DFT results

[r2SCAN+rVV10 shifted to the HSE06 gap] ZrICl2 in Cmcm: onset of direct absorption at 10 per μm = 1.03 eV, efficiency of an ideal solar cell 0.5 μm thick by direct absorption = 24.8 %